Simulation summary

## near-interface P_C–H complex in the SiO$_2$/4H-SiC(11$\bar{2}$0) system, 2.1 Å into the 4H-SiC from interface 1
TASK results
remark: one site in one model; a metastable level in HSE06; the same calculation in HSE06 missed its lab check
E(-1/-2) − E$_V$ in terms of the 4H-SiC valence band edge: 2.54 eV

## silicon vacancy close to the interface between an Al$_2$O$_3$ overlayer and 4H-SiC(0001), distance 5.9 Å into the 4H-SiC layer from interface 1, 4H-SiC Si-face (0001) / Al$_2$O$_3$, site with 4 bonds to C
HISS results
remark: one site in one model; the same calculation in HSE06 missed its lab check
E(-1/-2) − E$_V$ in terms of the 4H-SiC valence band edge: 2.83 eV
E(-2/-3) − E$_V$ in terms of the 4H-SiC valence band edge: 3.14 eV
E(-3/-4) − E$_V$ in terms of the 4H-SiC valence band edge: 3.64 eV